Compound & Symmetry & System & Functional & Work function [eV] \\
\hline
Mg8Au3Bi2 & Cmmm & (010) surface, 7.3 Å film & HSE12s & 4.36 \\
Sr$_{4}$Au$_{2}$N (100) & I4/mmm & 12.6 Å film & r²SCAN & 2.50 \\